At the DFT-r2SCAN level, moly disilicide (MoSi2) (No. 180) (C40 structure, in shear on (0001) along [-12-10], other stresses relaxed) (remark: treated as a metal, though r2SCAN gives it a small gap) shows a strain energy at 19.8% shear strain of 238.0 meV atom⁻¹, a strain energy at 20.6% shear strain of 254.8 meV atom⁻¹, a strain energy at 21% shear strain of 264.4 meV atom⁻¹, a strain energy at 21.4% shear strain of 274.3 meV atom⁻¹, a strain energy at 21.9% shear strain of 280.4 meV atom⁻¹ and a strain energy at 22.8% shear strain of 291.2 meV atom⁻¹.
According to rev-vdW-DF2, the band of the O-H stretch of weakly hydrogen-bonded OH bonded to Si (the lower in wavenumber of 2 such; one mode per cell) at the reacting site before the step O-H* + Ir(EtCp)(cod) → O-Ir(cod)* + EtCpH (cod = 1,5-cyclooctadiene) on OH-terminated α-cristobalite SiO2(101) with 4.9 single Si-OH groups per nm² (1.6 nm² cell) (remark: such values missed their lab check in r2SCAN+rVV10) has a harmonic frequency of 3540 cm-1.